- monoclinic Ge6PbSi4Sn (#6), -3% biaxial strain in the (010) plane: optB88-vdW volume 24.4 Å³ per atom